Formula & Space group & Case & Functional & Remark & Result \\
\hline
ZrPtCu2 & Cmcm & - & HISS & - & density of states within about 0.2 eV of the Fermi level 0.391 states/eV per atom \\
CaNi & P6$_3$/mmc & - & revTPSS & - & computed band gap 0.00 eV \\
GaAl2BN4 & I-4 & -2% biaxial strain in the (001) plane & DFT (r2SCAN) & - & energy relative to the unstrained cell 9.276 meV/atom; mean in-plane stress, positive in tension -7.917 GPa \\
Ag$_2$GaBSe$_3$S & P1 & - & DFT-PBEsol & - & formation energy -0.28 eV per atom \\
Mg$_3$InGaO$_6$ & R3m & - & hybrid DFT (HSE06) & doubtful: it includes the strain energy of another functional's geometry & formation energy -2.36 eV per atom \\
Nb$_3$WO$_8$ & Pm$\bar{3}$m & +2.4% axial strain in the [111] direction & DFT-PBEsol & - & lowest optical phonon at the zone centre (negative if imaginary) -209.5 cm⁻¹ \\
Cu$_2$InAlTeSe$_3$ & P1 & - & DFT (r2SCAN) & - & volume 24.4 Å³ per atom \\
CoFCl & P21/m & - & DFT (r2SCAN) & - & largest spin moment on one atom 2.632 μB \\
Ge$_7$C & Pmm2 & - & hybrid DFT (HSE06) & - & volume 19.8 Å³ per atom \\
RbAgAu$_2$Se$_2$ & C2/m & - & PET-OMat-S (machine-learned potential) & - & lowest optical phonon at the zone centre (negative if imaginary) 30.07 cm⁻¹ \\
Pd$_4$Si$_3$Ge & Pm & - & DFT (r2SCAN) & - & density 8.004 g/cm³; mean distance to the nearest neighbour 2.444 Å; lattice constant a 5.611 Å; lattice constant b 3.494 Å; lattice constant c 6.164 Å; β of the conventional cell 90.05 ° \\
Y3Hg2Ga & P4/mmm & on the lattice of Y3Au2Ga & hybrid DFT (HSE06) & - & density of states within about 0.2 eV of the Fermi level 0.532 states/eV per atom \\
NbGa & Cmcm & -1.5% equibiaxial strain in (010) & SevenNet-0 (machine-learned potential) & without LO-TO splitting & highest zone-center phonon frequency 282 cm⁻¹ \\
Na$_3$LiSr$_2$O$_4$ & Cm & -1% equibiaxial strain in (100) & DFT (r2SCAN) & without LO-TO splitting & highest zone-center phonon frequency 484 cm⁻¹ \\
In$_5$P$_4$Sb & Imm2 & - & BLYP & - & volume 30.0 Å³ per atom \\
Cd$_3$HgS$_2$Te$_2$ & P3m1 & +2% axial strain in the [0001] direction & HSEsol & - & computed band gap 0.35 eV \\
InAl$_2$N$_3$ & I$\bar{4}$m2 & +1.5% axial strain in the [110] direction & PET-MAD-S 1.6 (machine-learned potential) & - & volume 12.0 Å³ per atom \\
NaCdGaTe$_3$ & Cm & - & DFT (r2SCAN) & - & mean electron effective mass 0.18 electron masses \\
delafossite AgAlO$_2$ & R$\bar{3}$m & [0001], [11$\bar{2}$0] shear strain component = +4.5% & r2SCAN+D4 & - & mean electronic relative permittivity 5.319; long-wavelength refractive index (mean over directions) 2.306 \\
TaPtAl & F$\bar{4}$3m & -2.4% axial strain in the [110] direction & DFT-PBEsol & - & volume 17.9 Å³ per atom \\
MgCdSi$_2$SbAs$_3$ & P1 & - & DFT-PBEsol & - & mean electron effective mass 0.11 electron masses \\
Hf$_2$TiN$_2$ & R$\bar{3}$m & fixed Hf$_2$ZrN$_2$ cell & DFT (r2SCAN) & - & density of states within about 0.2 eV of the Fermi level 0.445 states/eV per atom; Drude plasma energy (mean over directions) 2.557 eV; Drude plasma energy (in the basal plane) 2.202 eV; Drude plasma energy (along c) 3.149 eV; resistivity times mean free path, ρλ (mean over directions) 26.43 10⁻¹⁶ Ω m²; resistivity times mean free path, ρλ (in the basal plane) 32.29 10⁻¹⁶ Ω m² \\
LaRu2Cu2C & P4/mmm & - & DFT-PBEsol & - & volume 14.9 Å³ per atom \\
Rh$_2$CuAl & Fm$\bar{3}$m & - & PET-OMat-S (machine-learned potential) & without LO-TO splitting & highest zone-center phonon frequency 291 cm⁻¹ \\